Computed values

1. ZrNiGe (P4/nmm, #129): WC density of states within about 0.2 eV of the Fermi energy 0.530 states/eV per atom
2. BaMg2P2 (P-3m1, #164): PBEsol+D3(BJ) (remark: doubtful: it includes the strain energy of another functional's geometry) E − E(I4/mmm) -28.39 meV per atom
3. Y3ScO (Pm-3m): PET-OMAD-S (machine-learned potential) volume 22.2 A^3/atom
4. MnV2 (I41/amd): PBEsol volume 12.7 A^3/atom
5. Cd3Al2Te6 (R3, #146): MACE-MPA-0 (machine-learned potential) formation energy per atom -0.46 eV/atom
6. La2PdTe (R-3m, #166): HSE06 lowest zone-center optical phonon frequency (negative if imaginary) 61.06 cm^-1
7. CuHg2GaSe4 (I-4, #82): AM05 shear modulus (VRH average) 18.06 GPa, Hill-averaged Young's modulus 49.03 GPa, elastic stiffness constant C11 73.32 GPa, elastic stiffness constant C12 53.18 GPa, elastic stiffness constant C13 49.32 GPa, elastic stiffness constant C33 67.04 GPa
8. Nb5Ag (Cmmm, #65), on the lattice of Nb5Cu: HSE06 calculated energy gap 0.00 eV
9. YVO4 (I41/amd, #141), at 1.5 GPa: HSE06+BSE exciton binding energy (lowest direct state) 1.056 eV, optical gap (lowest bright exciton) 3.954 eV, n at 589 nm including e–h interaction 2.122 [experiment: YVO4 (I41/amd) at ambient pressure: refractive index 1.97 (at 800 nm)]
10. La4SnGe3 (Cm, #8): BEEF-vdW (remark: doubtful: it includes the strain energy of another functional's geometry) ΔE_mix vs. Cmcm LaSn and Cmcm LaGe 20.84 meV per atom
11. ScInN2 (Cmmm): r2SCAN electron effective mass 0.20 m_e
12. V5Ni (Cmmm): MEAM (force field) volume 13.2 A^3/atom